First-principles data

oxygen vacancy in amorphous InGaZnO4 (cooling rate 3 K/ps), mean over O sites bonded to 2 In + 1 Zn by r²SCAN (remark: a learned potential made the glass; not checked against measurements) => energy relative to the average O site, charge +2 -0.06 eV
an O vacancy in amorphous In-Ga-Zn oxide (In:Ga:Zn = 4:2:3), mean over O sites bonded to 2 In + 1 Ga by r²SCAN (remark: a learned potential made the glass; not checked against measurements) => energy relative to the average O site, charge +2 0.04 eV